We ran r2SCAN on r2SCAN+rVV10 geometries on a C atom (bonded to 2 C and F; one of 2 alike) of intact adsorbed hexafluorobutadiene on bare anatase TiO2(101) (coverage 0.86 per nm²) (remark: at best metastable, as a reacted form is lower) and found that its Q_Bader of C (ground state) is 0.86 e, its final-state Bader charge of C, including the core-hole charge is -0.57 e, its adsorbate's uptake of Bader electrons in response to core ionisation (overstates the charge transfer) is 0.11 and its highest minus lowest initial-state C 1s core-level shift (CLS) among like atoms is 0.12 eV.